Simulation summary

Ca2AgGe2Si (Fmmm); r2SCAN; zz component of the Si electric-field-gradient tensor in its principal axis system 2.02 ×10²¹ V/m²; asymmetry parameter η of the Si EFG tensor 0.08
CsLiHfF6 (P-31c, No. 163); r2SCAN; enthalpy of formation -3.68 eV atom⁻¹
Y12Co5Sb (Immm); r2SCAN; Bader partial charge averaged over Co sites -2.12 e; Bader partial charge averaged over Sb sites -2.12 e
CaSc2Ni3 (P4/mmm, No. 123); r2SCAN; mean Bader basin volume V_Bader of Ca 14.0 Å³; mean Bader basin volume V_Bader of Sc 10.8 Å³; mean Bader basin volume V_Bader of Ni 21.9 Å³
C16H14Cl2Cu2N2O2 (P21/c, No. 14); r2SCAN+rVV10; elastic stiffness constant C11 31.7 GPa; elastic stiffness constant C12 10.7 GPa; elastic stiffness constant C13 15.4 GPa; elastic stiffness constant C22 23.6 GPa; elastic stiffness constant C23 15.4 GPa; elastic stiffness constant C33 29.8 GPa
ScRuSb (Pnma, No. 62); r2SCAN; CIELAB lightness L* 75; a* (CIELAB colour) 2; colour coordinate b* 2; chroma C* 3
SrIr (P63/mmc, No. 194); r2SCAN; optical absorption per unit volume of a small spherical particle in water between 400 and 700 nm 8.8 μm²/μm³; optical absorption per unit volume of a small spherical particle in water between 700 and 1350 nm 6.4 μm²/μm³
La8PtAg2 (C2/m, No. 12); r2SCAN; mean atomic volume 31.2 A^3/atom